Computed values

ωB97X-D3(BJ) run on reactant complex of the gas-phase oxidative addition Rh(C2H4)2(acac) + PH3 → RhH(C2H4)2(acac)(PH2), singlet; acac: acetylacetonate finished: entropy at 298 K and 1 bar relative to the separated reactants = -148.9 J/(mol K), total Hirshfeld charge on the first reactant's atoms = -0.21 e
r2SCAN+rVV10 run on bare monoclinic ZrO2(-111), W atom (bonded to 6 F, and to O of the surface) of intact adsorbed WF6, coverage 0.75 per nm² (remark: at best metastable, as a reacted form is lower) finished: shortest bond length W-F = 1.82 Å, longest bond length W-F = 2.08 Å, bond length W-O (to the surface) = 1.86 Å, height above the adsorbate-free surface's top heavy atom = 1.5 Å
harmonic transition-state theory on rev-vdW-DF2 run on elementary step C₂H₅* + * → CH₃CH* + H* on Ir(100) (remark: this method missed its lab check on barriers) finished: log10 of the forward rate constant in s⁻¹ (200 °C) = 12.3, log10 of the forward rate constant in s⁻¹ (300 °C) = 12.4, log10 of the forward rate constant in s⁻¹ (400 °C) = 12.4, log10 of the backward rate constant in s⁻¹ (300 °C, per site at unit coverages) = 7.5
r2SCAN+rVV10//rev-vdW-DF2 run on CH₃ adsorbate on an Al₃Sc(111) slab with Al/Sc termination and 3.0 preadsorbed C5H5 per nm², surface cell area 2.03 nm² (remark: the same calculation in rev-vdW-DF2 missed its lab check on clean surfaces; the surface itself rearranges; may include a further rebuilding of the surface) finished: adsorption energy (negative if bound) = -1.89 eV
r²SCAN run on Ru at the Σ17 (410)[001] symmetric tilt grain boundary in fcc Cu, substituting for Cu, 3.79 solute atoms per nm² finished: shortest Ru-Cu distance = 2.61 Å, Bader charge of the Ru solute = 0.01 e, expansion normal to the boundary, relative to the clean one = -0.04 Å
HSE06 run on wurtzite GaN (P63mc), B on Ga's site next to interstitial Be, charge +1, spin 1/2, about Cs symmetry, nucleus: Be with 3 N at 1.62 to 1.80 Å, 1 B at 1.89 Å and 3 Ga at 2.38 to 2.54 Å, part of the defect, 1.89 Å from the atom with the most spin (remark: this charge is never the stable one) finished: principal ⁹Be hyperfine value (smallest in size) = -1.01 MHz, principal ⁹Be hyperfine value (middle in size) = 1.10 MHz, principal ⁹Be hyperfine value (largest in size) = 1.31 MHz
LAK on r2SCAN geometries run on amorphous In-Ga-Zn-O (In:Ga:Zn = 2:3:1), O atom (bonded to 2 In, 1 Ga and 1 Zn; 3.13 Å from the defect) at an O vacancy (charge 0; the missing O was bonded to 3 In and 1 Ga; nearest metals In at 1.7 Å, In at 2.3 Å, Ga at 2.5 Å, Ga at 2.8 Å and In at 2.8 Å) (remark: such values missed their lab check; a learned potential made the glass) finished: quadrupole coupling C_Q of ¹⁷O = -3.49 MHz
HSE06 run on 1T-SnSe₂ (monolayer, free-standing), defect: K adatom (remark: a carrier spreads over the cell; such sites, shapes and spins missed their lab check) finished: net spin moment (charge 0) = 1 μB, distance from the K atom to its nearest neighbour, Se (charge 0) = 3.27 Å, height of the K atom above the sheet's outer atomic plane (charge 0) = 2.41 Å, Bader charge of the K atom (charge 0) = 0.89 e